Calculated properties

- Tl<sub>2</sub>Hg<sub>3</sub>S<sub>4</sub> [C2/c, No. 15], cell and ions relaxed in r2SCAN+rVV10: G0W0 from r2SCAN, plus r2SCAN's shift by spin-orbit coupling calculated E<sub>g</sub> (direct) 2.50 eV
- Ni(CO<sub>3</sub>)(O<sub>2</sub>) [P1, No. 1]: HSE calculated E<sub>g</sub> (direct) 3.41 eV
- monoclinic CuO [C2/c, No. 15]: PBE0 calculated E<sub>g</sub> (direct) 3.58 eV
- KCuVBr<sub>5</sub> [C2/c, No. 15]: HSE calculated E<sub>g</sub> (direct) 1.54 eV
- V<sub>5</sub>Se<sub>2</sub>S<sub>6</sub> [C2/m, No. 12]: HSE calculated E<sub>g</sub> (direct) 0.93 eV
- AgNb<sub>3</sub>O<sub>8</sub> [Ibam, No. 72]: GW (G0W0 from r2SCAN) calculated E<sub>g</sub> (direct) 3.47 eV, calculated band gap including spin-orbit coupling 3.42 eV, calculated minimum direct band gap with spin-orbit coupling 3.42 eV
- CaAg<sub>6</sub>F<sub>12</sub> [P-1, No. 2]: HSE calculated E<sub>g</sub> (direct) 1.62 eV
- chalcopyrite AgInS2 [I-42d], on the r2SCAN structure: G0W0 from r2SCAN, plus r2SCAN's shift by spin-orbit coupling calculated E<sub>g</sub> (direct) 1.70 eV [measured: band gap 1.9 eV (chalcopyrite)]